Formula; Space group; System; Functional; Result
ordered Al₀.₅Ga₀.₅P₀.₂₅Sb₀.₇₅; Amm2, No. 38; at 0.5 GPa; PW91; mean atomic volume 27.7 A^3/atom
ScTaO4; I-4m2; -; MACE-MPA-0 (machine-learned potential); lowest optical phonon frequency at Γ (imaginary shown as negative) 93.37 cm⁻¹